[rev-vdW-DF2] Ti(CH2)Cl3* on Si/Ti-terminated Ti5Si3(0001) (remark: this method missed its lab check; the program warned about an electronic state): formation energy taking Ti(s), CH4(g), HCl(g) and H2(g) as the reference states = -5.72 eV
[r2SCAN+rVV10//rev-vdW-DF2] SiH3SiH2SiH2 adsorbed on Si-terminated IrSi(011) (b < a < c) precovered with 7.6 Si nm⁻², cell cross-section 1.57 nm^2 (remark: the same calculation in rev-vdW-DF2 missed its lab check on clean surfaces): ΔE_form (ref. SiH4(g) and H2(g)) = -1.03 eV
[hybrid DFT (HSE06)] O interstitial at the SiO2/Si0.5Ge0.5(001) interface (Si0.5Ge0.5 strained to Si), 7.0 Å into the Si0.5Ge0.5 from interface 2, bonded to 2 Si at charge 0, Fermi level at the VBM of Si0.5Ge0.5, against O2 molecules (remark: one site in one model; not converged with the cell's size; not checked against measurements): defect formation energy E_f for q = 0 = -2.86 eV
[rev-vdW-DF2] SiH3 adsorbed on Ni/Si-terminated NiSi(111) precovered with 7.8 Ni per nm², 1.16 nm² cell (remark: this method missed its lab check on clean surfaces; an adsorbed state may be short-lived): ΔE_form (ref. SiH4(g) and H2(g)) = -1.62 eV, weakening of adsorption relative to the clean surface (positive if weaker) = -0.74 eV
[hybrid DFT (HSE06)] oxygen vacancy (V_O) close to the interface between amorphous ZrO2 and amorphous SiO2, 4.0 Å into the amorphous ZrO2 from interface 2, site bonded to 3 Zr, E_F at the VBM of amorphous ZrO2, vs. O2 molecules (remark: one site in one model; not checked against measurements): defect formation energy E_f for q = +1 = 2.49 eV, defect formation energy E_f for q = 0 = 6.01 eV, defect formation energy E_f for q = -1 = 10.78 eV
[RPBE//rev-vdW-DF2] NH2NH adsorbed on C2H5-precovered Ru(0001) with 5.9 C2H5 per nm², cell cross-section 1.02 nm^2 (remark: the same calculation in rev-vdW-DF2 missed its lab check on clean surfaces): ΔE_form (ref. NH3(g) and H2(g)) = 2.30 eV, weakening of adsorption relative to the clean surface (positive if weaker) = 1.21 eV
[optB88-vdW//rev-vdW-DF2] Hf(N(CH3)2)3Cp adsorbed on Hf/N-terminated HfN(100) (remark: the same calculation in rev-vdW-DF2 missed its lab check; some starts fell apart, so it may be short-lived): formation energy referenced to the free CpHf(N(CH3)2)3 molecule = -2.65 eV, formation energy taking Hf(s), CH4(g), NH3(g) and H2(g) as the reference states = 6.11 eV
[hybrid DFT (HSE06)] near-interfacial Si-site C in the Al2O3/4H-SiC(0001) system, 1.0 Å into the 4H-SiC from interface 1, the Si face, (0001), of 4H-SiC against Al2O3, at a site bonded to 3 C + 1 O, Fermi level at the VBM of 4H-SiC, against graphite and Si (remark: one site in one model; includes a wider rearrangement of the stack; not converged with the cell's size; an unsure charge correction; not checked against measurements): defect formation energy E_f for q = -2 = 9.30 eV
[DFT (r2SCAN)] near-interface H interstitial at coherently strained In0.5Ga0.5As on InP(001), 8.9 Å into the In0.5Ga0.5As from interface 1, bonded to 1 As at charge +1, bonded to 1 Ga at charge -1, Fermi level at the VBM of In0.5Ga0.5As, against H2 molecules (remark: one site in one model; not checked against measurements): defect formation energy E_f for q = +1 = 0.80 eV, defect formation energy E_f for q = 0 = 1.61 eV, defect formation energy E_f for q = -1 = 1.85 eV
[hybrid DFT (HSE06)] interstitial H near the interface of Hf0.5Zr0.5O2/SiO2 on Si(001), 0.3 Å into the amorphous SiO2 from interface 4, the lower (001) face of Si against SiO2, bonded to 1 O at charge +1, bonded to 1 Si at charge -1, Fermi level at the VBM of Si, against H2 molecules (remark: one site in one model; its depth differs with its charge; not checked against measurements): defect formation energy E_f for q = +1 = 0.33 eV
[DFT (r2SCAN)] Sn on Si's site near the interface of Si4O5N2 on Si(001), 1.2 Å into the amorphous Si4O5N2 from interface 2, at a site bonded to 1 N + 3 O, Fermi level at the VBM of Si, against grey Sn and Si (remark: one site in one model; includes a wider rearrangement of the stack; not checked against measurements): defect formation energy E_f for q = 0 = 3.33 eV, defect formation energy E_f for q = -2 = 6.47 eV
[r2SCAN+rVV10//rev-vdW-DF2] CH3O on acac-precovered Ir(211) (1.6 acac/nm²), 1.82 nm² cell, acac: acetylacetonate (remark: the same calculation in rev-vdW-DF2 missed its lab check on clean surfaces; the layer has a lower arrangement that the search missed; the search may have missed a lower arrangement of the layer): E_f [CH4(g)/H2O(g)/H2(g) reference] = 0.31 eV
[DD-PBE0] interstitial N2 molecule in 1:1:4 amorphous In-Ga-Zn oxide (ratio In:Ga:Zn), for E_F at the CB minimum and a reservoir of N2 gas, at the edge of a void where it settles at charge 0 as undissociated N2, one N having zero metal coordination and its partner attached to Zn at 2.46 Å (remark: a learned potential made the glass; not checked against measurements; without dispersion; one site in one model; includes a lasting rearrangement of the glass): E^f (q = 0) = 1.48 eV
[DFT (r2SCAN)] O_i near the a-HfO2/a-Al2O3 interface, 5.5 Å past interface 1 into the amorphous Al2O3, for q = +1 bound to 1 Al + 1 O, for q = -2 bound to 3 Al, E_F at the a-HfO2 valence-band edge, reference O2 molecules (remark: one site in one model; not checked against measurements): defect formation energy E_f for q = 0 = 1.24 eV, defect formation energy E_f for q = -1 = 2.02 eV
[RPBE//rev-vdW-DF2] CCHCHC* on Al/Ru-terminated RuAl(110) (remark: the same calculation in rev-vdW-DF2 missed its lab check): ΔE_form (ref. CH4(g) and H2(g)) = 5.45 eV
[DFT (r2SCAN)] H interstitial near the Al2O3/Al0.25Ga0.75N(0001) interface, Al0.25Ga0.75N(000-1) N-face/amorphous Al2O3, interface 2, 2.1 Å into the Al2O3, bonds to 1 O (q = +1), to 2 Al (q = -1), E_F at E_V of Al0.25Ga0.75N, chemical potential from H2 molecules (remark: one site in one model; not checked against measurements): defect formation energy E_f for q = +1 = -1.16 eV, defect formation energy E_f for q = 0 = 2.42 eV